Computed values

We ran r²SCAN+rVV10 on LaRh2(110)/Th3Sb4(110) (remark: this method failed a lab check: work of separation) and found that its separation work is 3.18 J m⁻².